Computed values

r2SCAN+rVV10 predicts that the etch step *Si + *NH2 + HBr(g) → *Si-Br + NH3(g) (HBr turning NH2 into NH3; once the site has reacted with 2 HBr) on bare β-Si3N4(0001) (1.50 nm² cell) (remark: the surface is metastable, as it has a lower form) has a Si-Br distance at the transition state (a bond that the reaction forms) of 2.46 Å, a N-H distance at the transition state (a bond that the reaction forms) of 2.04 Å, a bromine–hydrogen separation in the transition state for the bond that breaks of 1.46 Å, a transition-state N-Si bond length, shorter of the two bonds broken of 1.75 Å, a transition-state N-Si bond length, longer of the two bonds broken of 2.74 Å and a lower bound on the wavenumber of the unstable (imaginary) mode at the TS of 424 cm⁻¹.